Simulation summary

[r2SCAN+rVV10] Sr2MnBr6 [R-3]: net magnetization = 0.6 μB per atom
[r2SCAN] Zr3NbMn4 [Pmmm]: net magnetization = 0.2 μB per atom
[HSE06] monoclinic barium bismuth oxide [C2/m], -1.5% uniaxial strain along [001]: calculated smallest direct gap = 1.999 eV, ΔE vs. the undeformed cell = 1.856 meV atom⁻¹, uniaxial stress (+ tensile, − compressive) = -2.392 GPa
[LDA] W3Pb [Pm-3n]: cell volume per atom = 17 Å³ per atom